DFT results

Yb(NH2)2 (I41/amd) / r2SCAN meta-GGA / net spin moment μS from a spin-orbit calculation 0.03 μB per formula unit
TlGeIBr2 (Cm) / r2SCAN+rVV10 shifted to the HSE06 gap / RI (long-wavelength limit) 2.60 / ε_inf 6.78 / refractive index at 589 nm 2.94 / long-wavelength birefringence 0.305 / birefringence Δn at 589 nm 0.451 / direct absorption onset at α = 1 μm⁻¹ 1.13 eV
CuGe2As3 (Cc) / r2SCAN meta-GGA / n(Cu 3d) per atom summed over filled states 9.7 / occupied Cu 3d band centre relative to EF -3.10 eV / n(Ge 4s) per atom summed over filled states 1.4 / occupied Ge 4s band centre relative to EF -9.87 eV / n(Ge 4p) per atom summed over filled states 2.4 / n(As 4s) per atom summed over filled states 1.6
NaTl3Np2S6 (C2/m) / r2SCAN+rVV10 / modulus of the Np atomic spin moment with SO coupling 2.69 μB
Mg8Ru (I4/mmm) / r2SCAN meta-GGA / reflectance at 450 nm 74 % / reflectance at 550 nm 71 % / reflectance at 633 nm 68 % / reflectance at 650 nm 68 %
CsKHgCl4 (P21/m) / r2SCAN+rVV10 shifted to the HSE06 gap / RI at 589 nm (along b) 1.72 / 589 nm refractive index along an indicatrix axis inclined at 3° to a 1.74 / refractive index at 589 nm nearly normal to the ab plane 1.75
BaCu6Al12 (R-3m) / r2SCAN meta-GGA / Ba 5d partial density of states at the Fermi level per eV per Ba atom 0.30 / Cu 3d partial density of states at the Fermi level per eV per Cu atom 0.067 / Al 3p partial density of states at the Fermi level per eV per Al atom 0.23
V3O2F6 (P-1) / r2SCAN+U shifted to the HSE06 gap / RI (long-wavelength limit) 1.99 / ε_inf 3.96 / refractive index at 589 nm 2.31 / long-wavelength birefringence 0.272 / birefringence Δn at 589 nm 0.664 / direct absorption onset at α = 1 μm⁻¹ 2.25 eV
LaPd2Al10 (Fmmm) / r2SCAN meta-GGA / ε2^inter(3 eV) 15 / ε2^inter(5 eV) 6.5
Ca2ScUO6 (P21/c) / r2SCAN+U shifted to the HSE06 gap / RI at 589 nm (19° from the c axis) 2.02 / RI at 589 nm (along b) 2.03 / 589 nm refractive index along an indicatrix axis inclined at 15° to a 2.03
NiPd2O2(SeO4) (C2/c) / r2SCAN+U / me* along b 1.7 m0 / electron m* at 7° relative to the c axis 2.2 m0 / effective electron mass at 7° to the a* axis 9.9 m0
Ba5Fe3F19 (I4/m) / r2SCAN+U / ⟨V_Bader⟩(Ba) 24.0 Å3 / ⟨V_Bader⟩(Fe) 7.2 Å3 / ⟨V_Bader⟩(F) 14.9 Å3